Calculated properties

transition-state theory with Eckart tunneling on PBE0-D3(BJ)//ωB97X-D3(BJ) gives the gas-phase protolysis SiH(N(CH3)2)3 + HCl → SiCl(N(CH3)2)3 + H2 (remark: the same calculation in ωB97M-V missed its lab check on rates) a log10 of the rate constant in cm³ molecule⁻¹ s⁻¹ (100 °C, high-pressure limit) of -27.8, a log10 of the rate constant in cm³ molecule⁻¹ s⁻¹ (200 °C, high-pressure limit) of -24.7, a log10 of the rate constant in cm³ molecule⁻¹ s⁻¹ (300 °C, high-pressure limit) of -22.6 and a log10 of the rate constant in cm³ molecule⁻¹ s⁻¹ (400 °C, high-pressure limit) of -21.2.
r²SCAN ΔSCF gives a W–Ba defect pair (W_Hf–Ba_Hf) in monoclinic HfO₂ (charge 0, atom: W with 7 O at 1.84 to 2.32 Å, part of the defect) (remark: such values missed their lab check, which had only other elements) a core-level W 4f binding-energy shift (relative to W on Hf's site at charge +2) of -0.71 eV, an initial-state part of the W 4f shift (relative to W on Hf's site at charge +2) of -0.78 eV and a final-state (screening) part of the W 4f shift (relative to W on Hf's site at charge +2) of 0.07 eV.
DFT-r2SCAN predicts that an O atom (bonded to 4 In at 2.10 to 2.64 Å) in amorphous In-Ga-Zn-O (In:Ga:Zn = 3:2:1) (defect-free, quenched sample 8) (remark: such values missed their lab check; a learned potential made the glass) has a quadrupole coupling C_Q of ¹⁷O of 3.08 MHz and a field-gradient asymmetry η of 0.30.
r²SCAN on r²SCAN+rVV10 geometries gives an N atom (bonded to O, and to 3 Al of the surface) of intact adsorbed NO on clean Al(111) (coverage 0.91 per nm²) (remark: at best metastable, as a reacted form is lower) a Bader charge of N (ground state) of -1.45 e, a Bader charge of N (with the core hole, counting its charge) of -1.17 e and an adsorbate's gain of Bader electrons with the core hole (which overstates the charge transfer) of 0.54.
DD-PBE0 on HSE06 geometries predicts that Mo on Ti's site in tetragonal SrTiO3 (space group I4/mcm) (charge -1, spin 3/2, about C4h symmetry, nucleus: O with 1 Ti at 1.88 Å, 1 Mo at 2.02 Å and 4 Sr at 2.78 to 2.80 Å, 2.02 Å from the atom with the most spin, mean of 6 alike) (remark: some of the distortion may be the host's own) has an isotropic ¹⁷O hyperfine coupling a of 2.88 MHz, an axial ¹⁷O hyperfine coupling b (A∥ = a + 2b) of 0.47 MHz, a quadrupole coupling eQVzz/h of ¹⁷O of -1.09 MHz and a net spin on the atom (in its Voronoi cell) of 0.055 electrons.
PBE0-D3(BJ)//ωB97X-D3(BJ) predicts that the gas-phase reaction BBr₃ + (CH₃)₃CNH₂ → BBr₂NHC(CH₃)₃ + HBr has a reaction enthalpy at 298 K of -67.9 kJ/mol.
optB88-vdW on rev-vdW-DF2 geometries gives an ordered monolayer of the alcohol C18H38O (R-OH → RO* + H*, R = octadecyl, H* on a surface anion) on pristine GaN(101̄0) (2.43 molecules per nm², 2 per cell) (remark: not checked against measurements) a reaction energy per molecule (from the uncoated surface and the gas, negative if favourable) of -4.43 eV.
rev-vdW-DF2 gives Ir(acac)(CO)₂_ad → Ir(CH₃C(O)CC(CH₃)O)(CO)₂_ad + H_ad on iridium (211) bearing 7.7 preadsorbed CO per nm² (1.82 nm² cell, acac: acetylacetonate) (remark: this method missed its lab check on clean surfaces' barriers; the barrier may be far too high, as the path may not begin at the reactant's lowest pose) an energy of the transition state relative to the gas-phase reactant of -1.28 eV and an energy of the transition state less that on the clean surface, both relative to the gas of 2.03 eV.
DFT-r2SCAN gives polar orthorhombic (Pca21) Hf0.5Zr0.5O2 with Ca on 6.25% of the cation sites and compensating vacancies on 3.12% of the O sites ((001) film at +2% biaxial strain, one quasi-random Hf15Zr15Ca2O62 cell, uniform polarization reversal with oxygen crossing the cation planes, through Pbcm) (remark: the same calculation in r2SCAN+rVV10 missed its lab check; real films switch at far lower fields) an intrinsic coercive field from the path's steepest slope (forward) of 18.2 MV/cm and an intrinsic coercive field from the path's steepest slope (backward) of 18.2 MV/cm.
PBEsol ΔSCF on HSE06 geometries predicts that a Si atom (bonded to 4 O at 1.59 to 1.82 Å; 2.9 Å from the defect's centre; 6.1 Å into the amorphous SiO2 from the other interface) at an O vacancy (charge +2; 4.6 Å into the amorphous SiO2 from the interface) in a stack of orthorhombic Hf₀.₅Zr₀.₅O₂(100) film on an amorphous SiO₂ substrate (remark: atoms' shifts narrowly missed their lab check; one small model of the interface; the alloy is an ordered stand-in; atoms move off their sites; the frozen core made Si's shifts 12% too large in test molecules; not converged with the cell's size) has a core-level Si 2p binding-energy shift (relative to the same atom without the defect) of 1.39 eV and an initial-state part of the Si 2p shift (relative to the same atom without the defect) of 1.52 eV.
PBEsol on HSE06 geometries predicts that Hf incorporated on the Al sublattice (Hf_Al) in 2H-AlN (charge 0, spin 1/2, about Cs symmetry, nucleus: N with 3 Al at 1.87 to 1.90 Å and 1 Hf at 2.10 Å, 2.1 Å from the atom with the most spin) has a quadrupole coupling eQVzz/h of ¹⁴N of -0.59 MHz and a net spin on the atom (in its Voronoi cell) of 0.045 electrons.
DFT-HSE06 predicts that an adatom of F on free-standing monolayer MoS2 (2H) under 4% biaxial tension (remark: such sites, shapes and spins missed their lab check) has a height of the F atom above the sheet's outer atomic plane (charge -1) of 1.61 Å and a Bader charge of the F atom (charge -1) of -0.75 e.